Simulation summary

[LAK on r²SCAN geometries] a-InGaZnO4 at a low density of 5.53 g/cm³, In atom (with a share of the trapped electrons; neighbours O at 2.08, 2.27 and 2.52 Å; nearest metal Ga at 2.68 Å; 3.38 Å from the defect) at an O vacancy holding one H (charge -1; as H on metal; the missing O was bonded to 2 In, 1 Ga and 1 Zn; nearest metals Zn at 1.9 Å, Ga at 2.0 Å, In at 2.6 Å, In at 2.8 Å and Ga at 3.2 Å) (remark: such values missed their lab check, which had only other elements; a learned potential made the glass; metals trap two of the electrons, and in HSE06 such forms are almost never as stable as charge +1): indium-115 quadrupolar coupling C_Q = -533 MHz, EFG asymmetry parameter η = 0.30